| Crystal | Symmetry | Theory | Result |
|---|---|---|---|
| Ni5RuAl6 | Cmmm | r²SCAN | electronic DOS at the Fermi energy 0.44 per eV per atom |
| α-CeAl3 | - | r²SCAN | mean atoms-in-molecules (AIM) charge on Ce 1.17 e; mean atoms-in-molecules (AIM) charge on Al -0.39 e |